formula & space group & method & remark & CdZn$_{3}$O$_{4}$–MgZn$_{3}$O$_{4}$ mixing energy (Cm endmembers as reference) [meV per atom] \\
\hline
MgCdZn$_{6}$O$_{8}$ & #8 & PBE+D3 & doubtful: it includes the strain energy of another functional's geometry & 4.970 \\